Simulation summary

When Nb6CN2 (P312) is calculated with r2SCAN+rVV10, the density ρ is 8.14 g/cm3, the energy relative to the most stable decomposition products is -19 meV per atom, the cohesion energy is 7.39 eV per atom and the DOS at EF is 0.31 per eV per atom.
When LaRhSiO (P4/nmm) is calculated with DFT-r2SCAN, the density ρ is 6.55 g/cm3, the energy relative to the most stable decomposition products is 18 meV per atom, the cohesion energy is 6.36 eV per atom and the DOS at EF is 0.32 per eV per atom.
We ran DFT-r2SCAN on V₂CrC₃ (P6̄m2) and found that its density ρ is 5.86 g/cm3, its energy relative to the most stable decomposition products is 260 meV per atom, its cohesion energy is 6.08 eV per atom and its DOS at EF is 0.47 per eV per atom.
When Pt₄InSn (Amm2) is calculated with DFT-r2SCAN, the density ρ is 16.63 g/cm3, the energy relative to the most stable decomposition products is 104 meV per atom, the cohesion energy is 5.12 eV per atom and the DOS at EF is 0.22 per eV per atom.
We ran DFT-r2SCAN on W3Mn2Al (P-3m1) and found that its density ρ is 12.93 g/cm3, its energy relative to the most stable decomposition products is 121 meV per atom, its cohesion energy is 5.65 eV per atom and its DOS at EF is 0.27 per eV per atom.
When MnTiN₂ (P4/mmm) is calculated with DFT-r2SCAN, the density ρ is 5.79 g/cm3, the energy relative to the most stable decomposition products is 0 meV per atom, the cohesion energy is 5.64 eV per atom and the DOS at EF is 0.34 per eV per atom.
When W₄Cr (I4/mmm) is calculated with DFT-r2SCAN, the density ρ is 17.36 g/cm3, the energy relative to the most stable decomposition products is 99 meV per atom, the cohesion energy is 6.97 eV per atom and the DOS at EF is 0.45 per eV per atom.
We ran DFT-r2SCAN on W₅O₁₂ (Aem2) and found that its density ρ is 9.25 g/cm3, its energy relative to the most stable decomposition products is 77 meV per atom and its cohesion energy is 6.49 eV per atom.
When Mn2CoH6 (Fm-3m) is calculated with DFT-r2SCAN, the density ρ is 4.72 g/cm3, the energy relative to the most stable decomposition products is 16 meV per atom, the cohesion energy is 2.87 eV per atom and the DOS at EF is 0.11 per eV per atom.
When CoNi (Pmma) is calculated with DFT-r2SCAN, the density ρ is 9.19 g/cm3, the energy relative to the most stable decomposition products is -9 meV per atom, the cohesion energy is 4.71 eV per atom and the DOS at EF is 0.55 per eV per atom.
We ran DFT-r2SCAN on Hf2OsZn (P4/mmm) and found that its density ρ is 14.67 g/cm3, its cohesion energy is 6.10 eV per atom and its DOS at EF is 0.126 per eV per atom.
When Ho₂PtAl₃ (R3̄m) is calculated with DFT-r2SCAN, the density ρ is 8.85 g/cm3 and the DOS at EF is 0.516 per eV per atom.
When Ta₂Ni₂RuSi (Cmcm) is calculated with DFT-r2SCAN, the density ρ is 12.52 g/cm3, the energy relative to the most stable decomposition products is 59 meV per atom, the cohesion energy is 6.53 eV per atom and the DOS at EF is 0.83 per eV per atom.
We ran DFT-r2SCAN on Zn₃SiO₄(O₂) (C222₁) and found that its density ρ is 4.30 g/cm3, its energy relative to the most stable decomposition products is 165 meV per atom and its cohesion energy is 4.36 eV per atom.
When Zn₂₀O₁₉ (Pm) is calculated with DFT-r2SCAN, the density ρ is 5.81 g/cm3, the energy relative to the most stable decomposition products is 18 meV per atom and the cohesion energy is 3.72 eV per atom.
When orthorhombic calcium metaplumbate is calculated with DFT-r2SCAN, the density ρ is 7.17 g/cm3, the energy relative to the most stable decomposition products is 17 meV per atom and the cohesion energy is 4.63 eV per atom.
We ran r2SCAN+rVV10 on Zr₆CuSn₂ (P6̄2m) and found that its density ρ is 7.24 g/cm3, its energy relative to the most stable decomposition products is 13 meV per atom, its cohesion energy is 5.64 eV per atom and its DOS at EF is 0.85 per eV per atom.
We ran r2SCAN+rVV10 on Ta4CN (P-3m1) and found that its density ρ is 15.39 g/cm3, its energy relative to the most stable decomposition products is 52 meV per atom, its cohesion energy is 8.49 eV per atom and its DOS at EF is 0.37 per eV per atom.
We ran DFT-r2SCAN on calcium zirconate (CaZrO₃) (R3̄) and found that its density ρ is 4.36 g/cm3, its energy relative to the most stable decomposition products is 17 meV per atom and its cohesion energy is 6.84 eV per atom. Experimentally, CaZrO3 (perovskite type, Pnma) has a density of 4.621 g/cm³ (X-ray cell volume).
We ran DFT-r2SCAN on HfTa₄N₃ (R3̄m) and found that its density ρ is 15.16 g/cm3, its energy relative to the most stable decomposition products is 114 meV per atom, its cohesion energy is 7.71 eV per atom and its DOS at EF is 0.48 per eV per atom.
We ran DFT-r2SCAN on V₅CuB₆ (Amm2) and found that its density ρ is 5.95 g/cm3, its energy relative to the most stable decomposition products is 87 meV per atom, its cohesion energy is 6.10 eV per atom and its DOS at EF is 0.49 per eV per atom.
When Cs₃NaGe₉ (P4) is calculated with DFT-r2SCAN, the density ρ is 3.44 g/cm3, the energy relative to the most stable decomposition products is 80 meV per atom and the cohesion energy is 3.04 eV per atom.
We ran DFT-r2SCAN on V₂CrFe (Fm3̄m) and found that its density ρ is 6.85 g/cm3, its energy relative to the most stable decomposition products is 8 meV per atom, its cohesion energy is 4.44 eV per atom and its DOS at EF is 0.51 per eV per atom.
When Mg₈TeS₇ (F4̄3m) is calculated with DFT-r2SCAN, the density ρ is 2.37 g/cm3, the energy relative to the most stable decomposition products is 60 meV per atom and the cohesion energy is 3.83 eV per atom.